Task: estimate the optB86b-vdW result for a parallel bilayer of SnSe2 on GaSe midway between AbbA BcA and AbbA CaB stacking (stacking notation starts at the bottom, capitals mark anions, common in-plane lattice imposed on the layers) (remark: not checked against measurements; sensitive to the choice of valence shells).
Answer: energy measured from the AbbA BcA stacking sequence 17.91 meV per unit cell and interlayer gap Δz between the interfacial atomic planes 3.250 Å

Task: estimate the r²SCAN+rVV10 result for the reaction HfCp(NMe2)3 → Hf(C5H5)(NMe2)2* + NMe2* (HfCp(NMe2)3 = (cyclopentadienyl)tris(dimethylamido)hafnium) at a full inhibitor layer of 1,2,4-triazole (bound by triazole → C2H2N3* + ½ H2; 5.4 per nm²) on bare Cu(111) surface (1.48 nm² surface unit cell) (remark: not checked against measurements; a lower path may exist; an unconfirmed saddle; the inhibitors move aside, over an unknown barrier).
Answer: saddle-point energy relative to the isolated reactants 1.05 eV, E$_a$ from the adsorbed state 2.37 eV and inhibitor-induced shift in transition-state energy (inhibited minus uninhibited surface, each at its best site) 1.82 eV

Task: estimate the HSE06 at r²SCAN's lattice result for the O$_\text{i}$-H$_\text{i}$ associate in silicon-I (Cs-symmetric defect, net charge -1).
Answer: H–Si bond length at the defect (64-site supercell, single k-point) 1.644 Å and smallest bond length r(O–Si) at the defect centre (64-site cell, one-point Brillouin-zone sampling) 1.599 Å

Q: What does ωB97M-V//ωB97X-D3(BJ) give for gaseous CHF2CFCHF2 (remark: not checked against measurements)?
A: The EA_adiab is 2.06 eV.